LuHfTaO₆ (P4₂nm) by r²SCAN => effective mass of electrons 1.69 mₑ
ordered Rb₀.₆K₀.₄I (Immm) by DFT-LDA => effective mass of electrons 0.30 mₑ